DFT results

(0001) face of beta-Si3N4 carrying 6.0 NH2 and 6.0 NH groups per square nanometer, etch step (*N)SiF3 + CHF3(g) → *N(CHF2) + SiF4(g) (CHF3 breaking the last Si-N back bond; once the site has reacted with 2 HF), cell area 1.50 nm²
functional: r2SCAN+rVV10
Δμ⊥ per cell (outward positive, post-step minus pre-step surface, any gas product gone): 0.04 e Å